First-principles data

When AlBeCaN4P (P31, #144) is calculated with DD-r²SCANH, the E_g^dir − E_g (DD-r2SCANH) is 0.19 eV.
When Ca2GeS4Sr (Cm, #8) is calculated with DD-r²SCANH with spin-orbit coupling, the E_g^dir − E_g (DD-r2SCANH) is 0.00 eV.
We ran DD-r²SCANH with spin-orbit coupling on Zn3Al6SiP4Se8 (P2) and found that its E_g^dir − E_g (DD-r2SCANH) is 0.00 eV.
We ran DD-r²SCANH with spin-orbit coupling on Cd2HgO3 (R-3m, #166) and found that its E_g^dir − E_g (DD-r2SCANH) is 0.17 eV.
When C2MgSi2 (R-3m, #166) is calculated with DD-r²SCANH, the E_g^dir − E_g (DD-r2SCANH) is 2.34 eV.
When F4RbSc (Pmmn, #59) is calculated with DD-r²SCANH with spin-orbit coupling, the E_g^dir − E_g (DD-r2SCANH) is 0.00 eV.
We ran DD-r²SCANH with spin-orbit coupling on CuGaSiTe4 (I-4, #82) and found that its E_g^dir − E_g (DD-r2SCANH) is 0.47 eV.
We ran DD-r²SCANH with spin-orbit coupling on O6Sb2W (P21/c, #14) and found that its E_g^dir − E_g (DD-r2SCANH) is 0.04 eV.
We ran DD-r²SCANH with spin-orbit coupling on LuAu3O6 (P-3m1) and found that its E_g^dir − E_g (DD-r2SCANH) is 0.24 eV.
When calcium zirconium sulfide (R-3, #148) is calculated with DD-r²SCANH with spin-orbit coupling, the E_g^dir − E_g (DD-r2SCANH) is 0.18 eV.
We ran DD-r²SCANH with spin-orbit coupling on BiAlWO6 (P31c) and found that its E_g^dir − E_g (DD-r2SCANH) is 0.24 eV.
We ran DD-r²SCANH with spin-orbit coupling on Li2HfO3 (C2/c) and found that its E_g^dir − E_g (DD-r2SCANH) is 0.12 eV.